Calculated properties

## IrRe₃ (#221)
MS2 results
formation energy: -0.10 eV per atom

## Ag₂MgI₄ (#111)
PBEsol results
formation energy: -0.71 eV per atom

## Sr₂SnO₂S₂ (#12)
WC results
remark: doubtful: it includes the strain energy of another functional's geometry
formation energy: -1.98 eV per atom

## SrCaNI (#186)
PET-OMAD-S (machine-learned potential) results
formation energy: -1.29 eV per atom

## Nb₂Si (#140)
optB86b-vdW results
remark: doubtful: it includes the strain energy of another functional's geometry
formation energy: -0.57 eV per atom

## ZnAl2GeO6 (R3)
r2SCAN results
formation energy: -2.51 eV per atom

## Pb₄CdS₃Se₂ (#107)
HSE06 results
formation energy: -0.57 eV per atom

## LiIrS₂ (#164)
WC results
formation energy: -0.81 eV per atom

## Ti2AlN (R3m)
PBEsol results
formation energy: -1.27 eV per atom

## TaV2W3 (Amm2)
r2SCAN results
formation energy: -0.05 eV per atom

## Ca₂LaBiO₆ (#148)
r²SCAN+rVV10 results
formation energy: -2.63 eV per atom

## LuNbO₄ (#13)
WC results
remark: doubtful: it includes the strain energy of another functional's geometry
formation energy: -3.37 eV per atom

## ordered MgSe₀.₆Te₀.₄ (#160)
MACE-MPA-0 (machine-learned potential) results
formation energy: -1.10 eV per atom

## Nb₄AlSiC₂ (#187)
MACE-MPA-0 (machine-learned potential) results
formation energy: -0.57 eV per atom

## Au₄Al₂Sn₃BiSb₂ (#121)
HSE06 results
formation energy: -0.04 eV per atom

## NbRuPd (#194)
MACE-MPA-0 (machine-learned potential) results
formation energy: -0.18 eV per atom

## CsAuF₄ (#71)
WC results
formation energy: -1.82 eV per atom

## IrZn₂Ge (#194)
HSE06 results
formation energy: -0.35 eV per atom

## SnSe (P63mc)
r²SCAN+rVV10 results
formation energy: -0.42 eV per atom
expt.: SnSe (Pnma): formation enthalpy = -88.7 kJ/mol (298.15 K)

## YAsO₃ (#160)
PBEsol results
formation energy: -2.45 eV per atom

## PbSn₂ZnS₄ (#8)
PET-MAD-S 1.6 (machine-learned potential) results
formation energy: -0.62 eV per atom

## YFI2 (P63/mmc)
r²SCAN+D3(BJ) results
formation energy: -2.76 eV per atom

## Ca2Pd3Ga (R-3m)
SevenNet-0 (machine-learned potential) results
formation energy: -0.80 eV per atom

## AlNbO4 (I41md)
WC results
remark: doubtful: it includes the strain energy of another functional's geometry
formation energy: -2.86 eV per atom

## Pb₃MgZnTe₅ (#160)
PBEsol results
formation energy: -0.39 eV per atom

## Cd₄Hg₂S₃Te₂Se (#8)
vdW-DF3-opt1 results
formation energy: -0.38 eV per atom

## ordered In₀.₂₅Ga₀.₅Al₀.₂₅Sb (#82)
HSE06 results
formation energy: -0.25 eV per atom

## Fr₂PI₅ (#107)
r2SCAN results
formation energy: -1.06 eV per atom

## Cr₂MoFe (#225)
RPA@PBEsol results
remark: not the ground state; doubtful: it includes the strain energy of another functional's geometry
formation energy: 0.16 eV per atom

## ordered ZrTiSi₀.₅Ge₀.₅ (#74)
r2SCAN results
formation energy: -0.82 eV per atom

## ordered Hf₀.₇₅Ti₀.₂₅Se₁.₂₅Te₀.₇₅ (#156)
rVV10 results
formation energy: -1.03 eV per atom

## Lu₃Bi₂SbO₆ (#12)
SevenNet-0 (machine-learned potential) results
formation energy: -2.42 eV per atom